When interstitial H near the interface of amorphous SiO2 on amorphous InGaZnO4 (model 2) (0.1 Å into the amorphous InGaZnO4 from interface 1, bonded to 1 O at charge +1, bonded to 1 In + 1 Zn at charge -1) is calculated with HISS (remark: one site in one model; shallow levels aren't counted), the lowest-formation-energy charge state across the whole amorphous InGaZnO4 band gap is 1 e.